Simulation summary

bare Ru(0001) against SiOCH (modelled by methylated amorphous SiO₂ with 2.8 Si-CH₃ and 1.4 OH per nm²), initial uptake of dicarbonyl(cyclopentadienyl)cobalt after the inhibitor bis(dimethylamino)dimethylsilane (100 Pa; a full layer wherever it stays), precursor at 10 Pa / transition-state theory on r2SCAN+rVV10 (no better than guessing on published processes) (remark: this method missed its lab check on sticking probabilities; first steps on ideal surfaces, not a film's selectivity; one patch of a glass that a learned potential made; the slab may have a lower form; this approach missed its lab check on selectivity; uptake on Ru(0001) is rough) / decadic logarithm of the uptake rate ratio r(Ru(0001))/r(SiOCH) at 150 °C 16.4 / decadic logarithm of the uptake rate ratio r(Ru(0001))/r(SiOCH) at 250 °C 13.2 / decadic logarithm of the uptake rate ratio r(Ru(0001))/r(SiOCH) at 350 °C 11.1